Calculated properties

We ran r2SCAN+rVV10 on a loss peak (mostly the O-H stretch of OH bonded to two Al; the lower in wavenumber of 2 such) in the infrared difference spectrum (after less before, reacting groups only, field normal to the surface, 20 cm-1 line width) of the step O-H* + SiMe3Cl → O-SiMe3* + HCl on hydroxylated α-Al$_2$O$_3$(0001) with a bridging OH density of 15.3 nm⁻² (1.4 nm² supercell) (remark: such values missed their lab check in r2SCAN+rVV10; the product may have lower forms) and found that its harmonic frequency is 3806 cm⁻¹.

We ran r2SCAN+rVV10 on bromine on the nitrogen site in freestanding monolayer h-BN (remark: the conduction band edge is a weakly bound state; such values missed their lab check) and found that its (+1/+2) thermodynamic transition level below the conduction band edge is 6.13 eV, its (0/+1) thermodynamic transition level below the conduction band edge is 5.41 eV and its (−1/0) thermodynamic transition level below the conduction band edge is 0.49 eV.

We ran r2SCAN+rVV10 on an inhibitor layer of hexafluoroacetylacetone (enol) (bound by Hhfac → C5HO2F6* + ½ H2) on bare Cu(111) surface (1.48 nm² surface unit cell) (remark: this method missed its lab check on layers' densities and losses) and found that its ΔE per molecule added, θ = 0 → 0.7 nm⁻² is -0.80 eV, its ΔE per molecule added, θ = 0.7 → 1.3 nm⁻² is -1.01 eV, its ΔE per molecule added, θ = 1.3 → 2 nm⁻² is -1.14 eV, its ΔE per molecule added, θ = 2 → 2.7 nm⁻² is -0.92 eV and its ΔE per molecule added, θ = 2.7 → 3.4 nm⁻² is 0.56 eV.

When the reaction RhCp(CO)2* + O* → Rh(cyclo[CCHCHCHCH])(CO)2* + OH* on Rh(111) precovered with 10.2 O per nm² (1.57 nm² cell) is calculated with optB88-vdW//rev-vdW-DF2 (remark: the same calculation in rev-vdW-DF2 missed its lab check on clean surfaces' barriers; the clean surface's cell may differ in width; it binds differently on the clean surface), the ΔE$_{TS}$ relative to the clean surface (gas-phase reference for both) is 2.68 eV.